{"compound": "the gas-phase protolysis NiCp2 + HCOOH → Ni(HCOO)Cp + CpH", "method": "PBE0-D3(BJ)//ωB97X-D3(BJ)", "remark": "the same calculation in ωB97M-V missed its lab check on activation energies", "298 K activation enthalpy for the triplet channel measured from the separated-reactant asymptote [kJ mol⁻¹]": 54.3}
{"compound": "Ge:Al (Fd-3m, [Al] = 6.8×10²⁰ cm⁻³, 1.56% of Ge sites)", "system": "periodic array of neutral dopants, at the undoped r2SCAN lattice, site symmetry -43m", "method": "DFT (r2SCAN)", "remark": "not checked against measurements", "mean radius R1 of the first coordination shell of Al [Å]": 2.449, "displacement Δr of Al relative to the host lattice site [Å]": 0.00, "average bond length of the replaced host atom before doping [Å]": 2.458}
{"compound": "gas-phase reaction WF(OH)5 → WF(OH)4 + OH", "method": "CCSD(T)//PBE0-D3(BJ)", "remark": "not checked against measurements", "bond dissociation enthalpy, ΔH_298 [kJ mol⁻¹]": 337.3}
{"compound": "amorphous Si3N4 with 4.3 NH2 and 4.3 NH per nm²", "system": "full inhibitor layer of HCOOH (bound by HCOOH + NH2* → CHO2* + NH3), 1.16 nm² cell, 4.3 molecules per nm²", "method": "r²SCAN+rVV10", "remark": "this method missed its lab check on layers' densities and losses; one patch of a glass that a learned potential made; the slab has a lower form", "reaction energy per molecule, averaged over the layer [eV]": -0.49, "ΔE for re-adding the most weakly bound molecule to the layer [eV]": -0.39}
{"compound": "(100)-(2×1) Si0.5Ge0.5 with one Cl on each dimer atom", "system": "etch step (*Si)GeCl3 + *Si-Cl → *Si-*Si + GeCl4(g), where the two that stay were already bonded before the step (GeCl4 leaving, with a neighbour's Cl; once the site has reacted with 2 Cl2), at a site where one Ge atom starts bonded to Cl at 2.17, Cl at 2.17, Cl at 2.17, Si at 2.52 Å, 1.22 nm² cell", "method": "HSE06-D3(BJ)//r²SCAN+rVV10", "remark": "not checked against measurements; includes the strain of a crowded layer; one random arrangement of the alloy", "reaction energy (to separated products), optimal site found [eV]": 0.41, "reaction energy with the adsorbed products as the final state [eV]": 0.02}
{"compound": "SiCH3 on Si-terminated CoSi2(111) with 16.1 preadsorbed Si atoms per nm²", "system": "1.12 nm² cell", "method": "rev-vdW-DF2", "q_ads (Bader) [e]": 0.27, "change in work function due to adsorption [eV]": -0.76, "ω_max of the adsorbate (harmonic) [cm-1]": 3026}
{"compound": "gas-phase fragmentation of precursor ion C5F10O⁺ to product ion (CF3)2CFCO⁺ and neutral CF3", "system": "parent molecule: perfluoro(3-methyl-2-butanone)", "method": "ωB97M-V//ωB97X-D3(BJ)", "remark": "not checked against measurements", "D(0 K) [eV]": 0.77}
{"compound": "zinc-blende indium monophosphide", "system": "Zr substituting for In (Zr_In), charge +1", "method": "DFT (r2SCAN)", "Zr–P distance to the 4 nearest P neighbors [Å]": 2.54, "k_stretch(Zr–P) for the 4 nearest P atoms [eV/Å²]": 7.5}
{"compound": "α-cristobalite SiO2(101) surface with a single-silanol density of 4.9 nm⁻²", "system": "reaction O-H* + SiH2I2 → O-SiH2I* + HI (first ligand exchange), 1.63 nm² cell", "method": "rev-vdW-DF2//r²SCAN+rVV10", "remark": "r2SCAN+rVV10 missed its lab check on barriers", "activation energy from the adsorbed state [eV]": 0.67, "ΔETS with reactants at infinite separation as reference [eV]": 0.23, "Ea,rev (from adsorbed products) [eV]": 0.79, "maximum uphill energy along the full pathway through desorption, from any state to any later one [eV]": 0.67}
{"compound": "the reaction SiHCl* → SiH* + Cl* on Rh(111)", "method": "RPBE//rev-vdW-DF2", "activation barrier relative to the adsorbed reactant [eV]": 0.15}
{"compound": "elementary step CHCHCHC* + * → CCHCHC* + H* on Ni(111)", "method": "RPBE//rev-vdW-DF2", "remark": "not checked against measurements", "energy of reaction with all species adsorbed separately [eV]": -0.03}
{"compound": "diamond cubic elemental silicon", "space_group": "Fd-3m, No. 227", "system": "B interstitial (B_i), in its lowest form at each charge", "method": "hybrid DFT (HSE06)", "ΔEf (q = -1, EF = E_VBM) at a hydrostatic volume change ΔV/V0 = -1.5% [meV]": 8, "ΔEf (q = -1, EF = E_VBM) at a hydrostatic volume change ΔV/V0 = +1.5% [meV]": -11, "change in defect formation energy at -2% biaxial strain in the (001) plane, most favorable orientation, charge state -1, Fermi level at the VBM [meV]": -165, "change in defect formation energy at +2% biaxial strain in the (001) plane, most favorable orientation, charge state -1, Fermi level at the VBM [meV]": -270, "ΔE_form (-1% strain, uniaxial stress ∥ [110], q = -1, EF at VBM, most stable orientation) [meV]": -153, "ΔE_form (+1% strain, uniaxial stress ∥ [110], q = -1, EF at VBM, most stable orientation) [meV]": -153}